Calculated properties

ordered Ba0.5Sr1.5CuO2Se in I4mm / LDA+U (remark: doubtful: it includes the strain energy of another functional's geometry) / mixing energy relative to Ba2CuO2Se and Sr2CuO2Se in the P4/mmm structure 5.643 meV per atom